First-principles data

InGaZnO4 (amorphous, quench rate = 3 K/ps), Ga atom (neighbours O at 1.82, 1.84 and 1.88 Å; H at 1.63 Å; nearest metal In at 2.89 Å; 1.63 Å from the defect) at interstitial H (charge -1; as H on metal; nearest metals Ga at 1.6 Å, In at 2.1 Å, Zn at 2.6 Å, Zn at 3.2 Å and Zn at 3.3 Å) by LAK on r2SCAN geometries (remark: such values missed their lab check; a learned potential made the glass; usually not the lowest form at this charge; includes a lasting rearrangement of the glass) → ⁷¹Ga quadrupole coupling C_Q (eQV_zz/h) 12.4 MHz, EFG asymmetry parameter η 0.81